Crystal & Symmetry & System & Method & Remark & Result \\
\hline
BaIr2Ga5 & C2/m & - & r2SCAN+SOC & - & density of states within about 0.4 eV of the Fermi level 0.425 states/eV per atom \\
Ga3Al2N2As3 & R3m & (11-20) surface, 5.5 Å film & HSE06 & - & ionization energy 5.52 eV \\
Zn$_3$Ni$_2$Pd & - & (110) film, ~8 Å thick & BEEF-vdW & - & work function 4.67 eV \\
V$_7$Si & I4/mmm & (100)-oriented surface, 8.4 Å thin film & LDA & - & density of states within about 0.2 eV of the Fermi level 1.351 states/eV per atom \\
MnKCl$_3$ & P4/mbm & (100)-oriented surface, 6.9 Å thin film & BEEF-vdW & not the ground state & largest spin moment on one atom 4.464 μB \\
BiPdMg$_4$ & - & (001) film, ~10 Å thick, indexed on the ordered crystal's axes, outermost Mg replaced by Cd & HSE06 & - & work function 3.85 eV \\
CuRh$_5$Ti$_4$ & P4/mmm & nickel on the copper site ($\mathrm{Ni_{Cu}}$), 1 of 4 replaced & r2SCAN & - & density of states within about 0.4 eV of the Fermi level 0.858 states/eV per atom \\
LuCuO3 & Pnma & (100) surface, 9.1 Å film & HSE12s+SOC & - & ionization energy 7.20 eV \\